DFT results

Crystal	Space group	Method	Computed minimum direct band gap [eV]
TeO3	Pnnm	r²SCAN+D3(BJ)	1.522